DFT (r2SCAN) run on Ni2Al3 (P-3m1), Ta on Al's site, the lowest of the inequivalent sites finished: Ta Bader charge = 1.10 e, Ta magnetic moment = 0 μB, V_rel = 5.6 Å^3, shortest Ta-Ni interatomic distance = 2.44 Å, shortest Ta-Al interatomic distance = 2.81 Å
DFT (r2SCAN) run on amorphous Ga-Zn oxide (Ga:Zn = 1:2), Ga atom (bonded to 4 O; 2.64 Å from the defect) at interstitial H (charge +1; as a hydroxyl; nearest metals Zn at 2.4 Å, Zn at 2.5 Å, Ga at 2.6 Å, Zn at 2.7 Å and Ga at 3.4 Å) (remark: such values missed their lab check; a learned potential made the glass; includes a lasting rearrangement of the glass; the sign means little, as η is near 1) finished: quadrupole interaction constant C_Q of the ⁷¹Ga nucleus = -7.4 MHz, asymmetry parameter of the nuclear quadrupole interaction = 0.92
optB88-vdW//rev-vdW-DF2 run on CH₂CNH on the Ni/Si-terminated NiSi(010) surface (b < a < c setting) (remark: the same calculation in rev-vdW-DF2 missed its lab check) finished: adsorbate binding energy (negative = attractive) = -2.80 eV, formation energy relative to CH₄(g), NH₃(g) and H₂(g) = 1.43 eV
ωB97X-D3(BJ) run on gas-phase ligand exchange between Ni(CH2CHCH2)Cp and GeH₄ to form NiHCp and GeH₃CH₂CHCH₂ finished: length of the first reactant's nickel–carbon bond undergoing reaction = 1.94 Å, Ni–C Mayer bond order in the first reactant (reacting bond) = 1.96, Ni partial charge in the first reactant (Hirshfeld scheme) = 0.10 e, length of the reacting Ge–H bond in the second reactant = 1.53 Å, Mayer bond order of the second reactant's reacting germanium–hydrogen bond = 0.96, Hirshfeld charge on Ge in the second reactant = 0.24 e
r²SCAN+rVV10 run on SiMe4 adsorbed on amorphous HfO2 with 6.7 F per nm², undissociated, 0.84 molecules/nm² (remark: not checked against measurements; one small patch, and a learned potential made the glass; the surface is metastable, as it has a lower form) finished: electronic adsorption energy ΔE_ads, exothermic negative = -0.67 eV
HSE06 on r²SCAN geometries run on amorphous ternary oxide containing indium and zinc in a mole ratio of 1 to 3, In atom (bonded to 5 O at 2.07 to 2.26 Å), pristine structure from quench run 7 (remark: such values missed their lab check, which had only other elements; a learned potential made the glass) finished: ¹¹⁵In C_Q = -209 MHz
rev-vdW-DF2 run on reaction SiH₃N(CH₃)₂* → SiH₂N(CH₃)₂* + H* on Si-terminated PtSi(011) (axes b < a < c) precovered with 15.8 Si per nm², periodic surface cell of 1.58 square nanometres (remark: the surface itself rearranges; the search may have missed a lower arrangement of the layer) finished: Si-H separation at the saddle point for the dissociating bond = 1.72 Å, rigid-slab imaginary frequency at the first-order saddle point, given as a positive number = 386 cm-1, total net Bader charge of the adsorbed species in the TS geometry = -0.45 e, change in forward activation energy on including zero-point energy = -0.12 eV
one-shot HSE06 on r²SCAN+rVV10 orbitals and geometries run on free-standing (101̄0) film of 4 cation layers cut from hexagonal (P-3m1) La₂O₃, indexed with a = 3.9 Å, b = 3.9 Å, c = 6.1 Å, (2×1) slab, each surface with 2 adsorbed HF per 48 Å² (remark: not checked against measurements; the bare film is only metastable) finished: average adsorption energy E_ads per HF molecule, referenced to the clean slab (negative if favourable) = -2.868 eV
hybrid DFT (HSE06) run on wurtzite BeO, Ga interstitial (Gaᵢ), lowest-energy structure on the migration pathway (remark: a rival form or path lies close; not checked against measurements) finished: lowest eigenvalue of the elastic dipole tensor in charge state +1, with the Fermi level at the VBM (positive for lattice expansion) = 17.4 eV, intermediate principal value of the force dipole tensor (elastic dipole, positive for dilation of the crystal) in the +1 charge state, E_F at the valence band top = 25.8 eV, largest principal elastic dipole component, q = +1, Fermi level referenced to and set at the VBM (positive sign for lattice dilation) = 43.6 eV
hybrid DFT (HSE06) run on alpha-Al₂O₃, Cl–C defect pair (Cl(O)–C(Al)), charge state +1, total spin 1/2, approximate point group C1 finished: net unpaired spin on all aluminum atoms combined = 0.04 electrons, net unpaired spin on all carbon atoms combined = 0.69 electrons, net unpaired spin on all chlorine atoms combined = 0.05 electrons, net unpaired spin on all oxygen atoms combined = 0.22 electrons
LAK on r²SCAN geometries run on InGaZnO₄ in a low-density amorphous state at 5.53 g/cm³, O atom (bonded to 2 In, 1 Ga and 1 Zn; to 1 In, 1 Ga and 1 Zn without the defect; 3.37 Å from the defect) at an O vacancy with one H 2.2 Å away (charge -1; as H on metal; the missing O was bonded to 2 In and 1 Ga; the metals nearest to the vacant site are In at 1.4 Å, In at 1.9 Å, Ga at 2.9 Å, Zn at 3.0 Å and Ga at 3.1 Å) (remark: such values missed their lab check; a learned potential made the glass; it may ionize in a larger cell; metals trap two of the electrons, and in HSE06 such forms are almost never as stable as charge +1) finished: ¹⁷O NMR quadrupolar coupling parameter C_Q = 4.04 MHz
HISS run on O_i in a-In₂O₃ (remark: a learned potential made the glass; not checked against measurements; it may sooner change its charge at most sites; a lower hop is often missed) finished: standard deviation over sites of the lowest single-hop barrier (charge -2, the spare oxide ion moves on) = 0.57 eV, standard deviation over sites of the lowest single-hop barrier (charge 0, the O-O bond passes to another pair of O) = 0.18 eV
LAK on r²SCAN geometries run on amorphous ternary oxide containing gallium and zinc in a mole ratio of 2 to 1, O atom (bonded to 1 Ga and 2 Zn; 3.04 Å from the defect) at an O vacancy (charge 0; the missing O was bonded to 2 Ga and 1 Zn; nearest metals Zn at 1.6 Å, Ga at 1.7 Å, Ga at 2.4 Å, Ga at 3.1 Å and Ga at 3.2 Å) (remark: such values missed their lab check; a learned potential made the glass) finished: ¹⁷O NMR quadrupolar coupling parameter C_Q = 5.19 MHz
TASK run on N DB with two Si back bonds near the Si₃N₄/(001) Si interface, within non-crystalline Si₃N₄, 3.3 Å from interface no. 2 (remark: one site in one model; shallow levels aren't counted) finished: thermodynamically stable charge state across the entire band gap of Si = -1 e
r²SCAN+rVV10 run on bilayer of GaSe-type GaInSe2 (Se-In-Ga-Se from the bottom) on ZrSe2 with its upper layer shifted 5/6 of the cell's long diagonal from AbC CaaC stacking, bottom-up site labels, anion sites upper case, layers lattice-matched by strain, AbC AbbA located at 1/3 (remark: not checked against measurements) finished: energy relative to AbC AbbA stacking = 49.17 meV per unit cell, vertical separation between the closest atomic planes of neighboring layers = 3.503 Å, Δφ (electrostatic potential in vacuum, above minus below) = 343.9 mV
DFT (LDA) run on antipolar o-ZrO₂ (Pbca) with 6.25% of cation sites occupied by Si and 6.25% by Ti, relaxed lattice parameters and positions (zero stress), one Zr₂₈Si₂Ti₂O₆₄ SQS, no configurational averaging (remark: not checked against measurements) finished: shortest lattice parameter of the pseudocubic cell = 4.939 Å, middle pseudocubic lattice parameter = 5.015 Å, longest pseudocubic lattice parameter = 5.157 Å
HISS run on Sn on Ga's site with added H near the interface of amorphous Al2O3 on β-Ga2O3(-201), distance into β-Ga₂O₃ from interface 1: 0.5 Å (remark: one site in one model; shallow levels aren't counted; includes a wider rearrangement of the stack) finished: stable charge state q for E_F at valence-band maximum of β-Ga₂O₃ = 2 e, stable charge state q for E_F at conduction-band minimum of β-Ga₂O₃ = 0.00 e
HSE06 on r²SCAN geometries run on amorphous In-Ga-Zn oxide (In:Ga:Zn = 3:1:1), O atom (bonded to 1 In, 1 Ga and 1 Zn at 1.87 to 2.03 Å), defect-free, quenched sample 8 (remark: such values missed their lab check; a learned potential made the glass) finished: ¹⁷O NMR quadrupolar coupling parameter C_Q = 4.90 MHz
ωB97M-V/SMD//B3LYP-D4 with no outer waters and a literature proton hydration energy run on the aqueous equilibrium [Ce(C6H5O7)(H2O)6] ⇌ [Ce(C6H5O7)(OH)(H2O)4]⁻ + H2O + H⁺, ligand, in any protonation state: citrate (remark: this method missed its lab check; the method's mean absolute error on like measurements is 4.1 log units) finished: acid dissociation constant (pKa) at 25 °C = 10.7, ΔG°_rxn(25 °C) = 60.9 kJ mol⁻¹
HSE06 on r²SCAN geometries run on amorphous ternary oxide containing gallium and zinc in a mole ratio of 1 to 1, Ga atom (bonded to 4 O at 1.80 to 1.90 Å), pristine structure from quench run 5 (remark: such values missed their lab check; a learned potential made the glass) finished: quadrupole interaction constant C_Q of the ⁷¹Ga nucleus = 16.3 MHz
HISS run on regular Si-Si bond near the SiO₂/Si₀.₅Ge₀.₅(001) interface with Si₀.₅Ge₀.₅ strained to Si, 1.6 Å into the Si0.5Ge0.5 from interface 1, total charge 0, reaction: Si-Si + HCl → Si-Cl + H-Si (remark: one path at one site in one model; more than one step, with one saddle converged; not checked against measurements) finished: transition-state energy relative to the isolated neutral site and gas-phase HCl = 2.28 eV
DFT (PBEsol) run on one Al adatom on strained Ag(111) (ε_xx = ε_yy = +1.5%) (remark: not checked against measurements) finished: surface migration energy by the hopping mechanism, easiest direction = 0.064 eV, exchange-mechanism migration barrier of the adatom at the surface = 0.678 eV
HSE06 on r²SCAN geometries run on amorphous ternary oxide containing gallium and zinc in a mole ratio of 5 to 1, O atom (bonded to 3 Ga; 2.75 Å from the defect) at an O vacancy with one H 2.2 Å away (charge -1; as H on metal; the missing O was bonded to 2 Ga and 1 Zn; the metals nearest to the vacant site are Ga at 1.6 Å, Ga at 1.7 Å, Zn at 2.4 Å, Ga at 3.0 Å and Ga at 3.1 Å) (remark: such values missed their lab check; a learned potential made the glass; metals trap two of the electrons) finished: ¹⁷O NMR quadrupolar coupling parameter C_Q = 6.32 MHz
HSE06//r²SCAN+rVV10 run on initially bare monoclinic ZrO2(-111), after replacing 6.8 O per nm² by 2 Br each, 1.33 nm² cell (remark: a rebuilt layer, which a real surface needn't reach) finished: change in the vacuum level from the unmodified surface, with potentials aligned deep in the slab = 1.77 eV